crystal	symmetry	case	theory	remark	conduction-band effective mass [mₑ]	observed
InI	-	sheet	WC	-	0.23	-
monoclinic HfSi3O8	No. 5	-	DFT-PBEsol	-	0.60	-
rhombohedral Sn3Ge3N8	No. 166	ε_biax = +2.25% in the (0001) plane, all other strains zero	PBE+D3(BJ)	-	0.09	-
orthorhombic Hf2ScKO6	No. 38	-	DFT-PBEsol	doubtful	1.78	-
monoclinic Li4Cl3Br	No. 12	-	DFT-PBE	-	0.45	-
SnSi4C5	R3m	+3.6% biaxial strain in the (11-20) plane	GFN1-xTB (tight binding)	doubtful	0.76	-
rhombohedral Bi2MnS4	No. 166	-	vdW-DF2	-	0.24	-
BaPbSn2O6	Amm2	-0.5% biaxial strain in the (001) plane	DFT-PBE	-	0.23	-
rhombohedral AlGaPSb	No. 160	-	DFT-PBEsol	-	0.29	-
Ba3Ti2SnO9	Cmmm	+2.4% uniaxial strain along [100]	r²SCAN+D3(BJ)-ATM	-	2.06	-
tetragonal Zn2Mg3S5	No. 139	-	DFT-PBEsol	-	0.60	-
rhombohedral Sc2PbB2S7	No. 155	-	mBJ	-	2.46	-
tetragonal TaYO4	No. 115	under an applied pressure of 6 GPa	DFT-PBE	doubtful	0.66	-
fluorite TiO2	-	-	MS2	-	0.85	TiO2 (anatase, I41/amd): electron mass = 1 m_e (single crystal)
SnGeSi2O8	Pm	-	PBE+D3(BJ)	-	0.29	-
monoclinic Mg4CaBaSb4	No. 10	-	DFT-PBE	-	0.29	-
SnSiO4	Pc	+4.5% biaxial strain in the (001) plane	DFT-r2SCAN	-	0.59	-
rhombohedral Al3GaZn2O8	No. 166	-	BLYP	-	0.34	-
tetragonal AlLaMgO4	No. 107	-	DFT-r2SCAN	-	0.38	-
InAl3N4	P3m1	-2% biaxial strain in the (0001) plane	DFT-PBEsol	-	0.31	-
trigonal SnSi5C6	No. 156	uniaxial strain ∥ [0001]: +1.6%	GFN1-xTB (tight binding)	-	0.81	-
trigonal CdZnSe2	No. 156	ε_biax = +3.6% in the (0001) plane, all other strains zero	DFT-PBE	-	0.06	-
Cd3MgTe2Se2	Pm	-	DFT-r2SCAN	-	0.13	-
trigonal HgCd2F6	No. 164	-	rSCAN	-	0.42	-